DFT results

[rev-vdW-DF2] Ta(CH₃O)₃(NH)_ads → Ta(CH₃OH)(CH₃O)₂N_ads on TaN(101̄1) (ε phase, N surface termination) (remark: this method missed its lab check): forward activation barrier from the adsorbed reactant = 1.22 eV
[r²SCAN+rVV10//rev-vdW-DF2] Al(CH₃)₃Cl_ads → Al(CH₃)₃_ads + Cl_ads on aluminum-terminated Al₃Ti(110) (remark: the same calculation in rev-vdW-DF2 missed its lab check; only an estimate, as no saddle converged): forward activation barrier from the adsorbed reactant = 0.35 eV
[r²SCAN+rVV10//rev-vdW-DF2] the reaction CH3CH2C(C)O* → CH3CHC(C)O* + H* on Mo(321) (remark: the same calculation in rev-vdW-DF2 missed its lab check): forward activation barrier from the adsorbed reactant = 0.53 eV
[RPBE//rev-vdW-DF2] reaction Al(CH3CH(CH2)CH3)3Cl* → Al(CH3CH(CH2)CH3)2Cl* + CH3CH(CH2)CH3* on Al-terminated θ-CuAl2(001) (remark: only an estimate, as no saddle converged): forward activation barrier from the adsorbed reactant = 0.26 eV
[r²SCAN+rVV10//rev-vdW-DF2] dissociation step *COOH → *CO + *OH on the (0001) facet of Ru (remark: the same calculation in rev-vdW-DF2 missed its lab check): forward activation barrier from the adsorbed reactant = 0.49 eV
[RPBE//rev-vdW-DF2] the reaction IrI2* → IrI* + I* on Al/Ir-terminated IrAl(110): forward activation barrier from the adsorbed reactant = 0.67 eV
[rev-vdW-DF2] CH₃N(CH₂)CH₂O(ads) → CH₃N(CH₂)CHO(ads) + H(ads) on the Cu(111) surface (remark: this method missed its lab check): forward activation barrier from the adsorbed reactant = 0.60 eV
[r²SCAN+rVV10//rev-vdW-DF2] reaction Mo((CH3)3CN)2(N(CH3)2)2(NH3)* → Mo((CH3)3CN)2(N(CH3)2)2* + NH3* on Mo/N-terminated β-Mo2N(001) (remark: the same calculation in rev-vdW-DF2 missed its lab check; the program warned about an electronic state): forward activation barrier from the adsorbed reactant = 0.55 eV